Within r2SCAN, SrCo2Sn2 (I4/mmm) is found to have a lowest zone-center optical phonon frequency (negative if imaginary) of 89.80 cm^-1.
GaAl2P3 (Imm2, #44) was studied in PET-OMAD-S (machine-learned potential), where its atomic volume equals 20 Å³ per atom.
Within PET-OMat-S (machine-learned potential), MgGa2Ge (P4/mmm, #123) (remark: doubtful: it relaxed to a cell whose proportions differ from the given one's by over 8%) is found to have an incompressibility of 57 GPa.
Zr2In (P6_3/mmc, #194) was studied in PBEsol, where its elastic stiffness c33 equals 210.8 GPa, its elastic stiffness c44 equals 47.24 GPa, its ν_VRH equals 0.297, its longitudinal wave velocity of the polycrystalline aggregate equals 4.811 km s⁻¹, its polycrystalline transverse sound velocity equals 2.585 km s⁻¹ and its elastic Debye temperature θD equals 308.4 K.